Ga₄AlN₄As [I4̄m2], at p = 5 GPa by r2SCAN-L => cell volume per atom 12.7 Å³ per atom